Computed values

N2O(ads) on CH2CHCHCH2-precovered Ru(0001) with a CH2CHCHCH2 areal density of 2.0 × 10^14 cm⁻², 1.02 nm² cell by RPBE//rev-vdW-DF2 (remark: the same calculation in rev-vdW-DF2 missed its lab check on clean surfaces) -> adsorption energy (negative if bound) -0.36 eV
amorphous multicomponent oxide with In, Ga and Zn cations in a mole ratio of 3:1:2, In atom (bonded to 6 O; 3.84 Å from the defect) at an O vacancy (charge 0; the missing O was bonded to 1 In and 2 Zn; nearest metals Zn at 1.7 Å, Zn at 1.8 Å, In at 1.8 Å, In at 3.2 Å and Ga at 3.5 Å) by HSE06 on r²SCAN geometries (remark: such values missed their lab check, which had only other elements; a learned potential made the glass) -> quadrupole coupling C_Q of ¹¹⁵In -225 MHz
otherwise H-saturated 3C-SiC(001)-2×1 slab, reaction SiCl4(g) → SiCl3* + Cl* (dissociative adsorption) at the two atoms of one dimer (bare Si and bare Si), 1.52 nm² cell by RPBE//r²SCAN+rVV10 (remark: not checked against measurements) -> adsorption energy before reaction (negative if bound) 0.35 eV, reaction energy (from the separated reactants to the product) -1.47 eV
α-alumina [R-3c], Ru_Al, charge -2, spin 1/2, about C1 symmetry, nucleus: O with 3 Al at 1.75 to 1.86 Å and 1 Ru at 2.23 Å, 2.23 Å from the atom with the most spin by DD-PBE0 on HSE06 geometries (remark: this charge is never the stable one) -> isotropic ¹⁷O hyperfine coupling a -74.5 MHz, axial ¹⁷O hyperfine coupling b (A∥ = a + 2b) -9.18 MHz, quadrupole coupling eQVzz/h of ¹⁷O 2.48 MHz, net spin on the atom (in its Voronoi cell) 0.062 electrons
aluminum nitride, Co_Al, charge +1, spin 5/2, about C3v symmetry, nucleus: Al with 4 N at 1.88 to 1.92 Å, 3.1 Å from the atom with the most spin, mean of 3 alike by r²SCAN on HSE06 geometries (remark: the isotropic part lacks core polarization) -> isotropic ²⁷Al hyperfine coupling a -0.40 MHz, axial ²⁷Al hyperfine coupling b (A∥ = a + 2b) 0.88 MHz
Zn2SnO4 (P4122), with 12.5% of Sn replaced by Ta (1.5 × 10^21 cm^-3), periodic array of neutral dopants, at the undoped r2SCAN lattice, no spin-orbit coupling by DFT-r2SCAN (remark: not checked against measurements) -> Fermi level above the conduction band edge (undoped host with as many electrons in rigid bands) 1.380 eV, density of states at the Fermi level (undoped host with as many electrons in rigid bands) 2.2e+21 per eV per cm³
gaseous SnF4(PH3), name: tetrafluoro(phosphine)tin by binary-encounter-Bethe (BEB) theory on G0W0 levels//ωB97X-D3(BJ) (remark: this method missed its lab check) -> peak total electron-impact ionization cross section 11.9 Å²
ordered Hf0.5Zr0.5O2 [Pc], Si_Hf-Si_Hf, polar orthorhombic phase, Hf and Zr in alternate (001) planes, charge -1, spin 1/2, about C1 symmetry, nucleus: Hf with 7 O at 2.10 to 2.24 Å, 3.68 Å from the atom with the most spin by DD-PBE0 on HSE06 geometries (remark: this charge is never the stable one) -> net spin on the atom (in its Voronoi cell) 0.007 electrons
Al(iPr-amd)Cl2 adsorbed on Al/Cu-terminated θ-CuAl2(101), iPr-amd: N,N'-diisopropylacetamidinate by rev-vdW-DF2 -> shortest bond from adsorbate Al to surface Cu 2.40 Å, shortest bond from adsorbate Al to surface Al 2.97 Å, shortest bond from adsorbate N to surface Al 2.04 Å, shortest bond from adsorbate Cl to surface Al 2.27 Å, Al-C bond length within the adsorbate 2.50 Å, longest C-C bond length within the adsorbate 1.53 Å
Zn substituted for one Ti atom 2.2 Å below the TiN(100) surface by BEEF-vdW on rescaled rev-vdW-DF2 geometries (remark: the same calculation in rev-vdW-DF2 missed its lab check on pure metals) -> substitution energy (Zn taken from solid Zn, Ti returned to solid Ti) 3.90 eV, segregation energy (from the like site 4.2 Å deep, negative if this site is favored) -0.09 eV
initially bare Mo(110), then modified (added H: 7.2 per nm²), recoil ejection of Mo from the surface, kick along the outward normal to the Mo atom, which has 10 Mo-Mo and 2 Mo-H bonds to the surface and lies 1.11 Å below the highest atom, 0.84 nm² cell at 0 K, one trajectory after a recoil of 8.211 eV by r²SCAN molecular dynamics -> rise of the Mo (at 139.39 fs) 3.53 Å, rise of the Mo (at 178.99 fs) 4.00 Å
interstitial H near the interface of amorphous SiO2 on β-Ga2O3(010), 5.3 Å into the β-Ga2O3 from interface 2, bonded to 1 O at charge +1, bonded to 1 O at charge -1, Fermi level at the VBM of β-Ga2O3, against H2 molecules by HISS (remark: one site in one model; the H stays a proton, with its electrons on the stack's own atoms; not checked against measurements) -> formation energy (charge -1) 6.13 eV